DFT results

SrCoO2F (P21/c), no spin by r2SCAN+U => mass per unit volume 5.21 g/cm^3
O6 Ru1 Y2 (P212121, #19) by r2SCAN meta-GGA => mass per unit volume 5.40 g/cm^3, energy above the convex hull of competing phases 39 meV per atom, energy of cohesion 6.10 eV per atom
Cu3 O3 Y1 (P4/nmm, #129) by r2SCAN meta-GGA => mass per unit volume 6.30 g/cm^3, energy above the convex hull of competing phases 209 meV per atom, energy of cohesion 4.98 eV per atom, electronic DOS g(EF) 0.28 per eV per atom
Bi2CdHfS6 (Pbcn), no spin by r2SCAN+rVV10 => mass per unit volume 6.57 g/cm^3, energy of cohesion 4.03 eV per atom
Br7 Mo1 Tc1 (R-3m, #166) by r2SCAN+rVV10 => mass per unit volume 4.41 g/cm^3, energy above the convex hull of competing phases 227 meV per atom, energy of cohesion 2.99 eV per atom
Ge1 S3 Se1 (C2, #5) by r2SCAN+rVV10 => mass per unit volume 3.08 g/cm^3, energy above the convex hull of competing phases 110 meV per atom, energy of cohesion 3.33 eV per atom
Fe3Si (Pm-3n) by r2SCAN meta-GGA => mass per unit volume 6.99 g/cm^3, energy above the convex hull of competing phases -28 meV per atom, energy of cohesion 4.88 eV per atom, electronic DOS g(EF) 0.39 per eV per atom; vs experiment: Fe3Si (D0_3, Fm-3m): density = 7.25 g/cm³ (from lattice parameters)
AuInMoS4 (P2) by r2SCAN+rVV10 => mass per unit volume 5.57 g/cm^3, energy above the convex hull of competing phases 61 meV per atom, energy of cohesion 4.19 eV per atom
Ca6 O8 Tc1 (Fm-3m, #225) by r2SCAN meta-GGA => mass per unit volume 3.67 g/cm^3, energy above the convex hull of competing phases 4 meV per atom, energy of cohesion 5.72 eV per atom
diindium sulfide (In2S) (P63/mmc, #194) by r2SCAN+rVV10 => mass per unit volume 5.87 g/cm^3, energy above the convex hull of competing phases 129 meV per atom, energy of cohesion 3.13 eV per atom, electronic DOS g(EF) 0.30 per eV per atom; vs experiment: In2S (phase not stated): density = 5.87 g/cm³
Ca2 S1 Si3 (R-3m, #166) by r2SCAN meta-GGA => mass per unit volume 2.45 g/cm^3, energy above the convex hull of competing phases 24 meV per atom, energy of cohesion 4.53 eV per atom
Co1 Fe3 Nd2 Si4 (C222, #21) by r2SCAN meta-GGA => mass per unit volume 6.45 g/cm^3, energy above the convex hull of competing phases 22 meV per atom, electronic DOS g(EF) 0.48 per eV per atom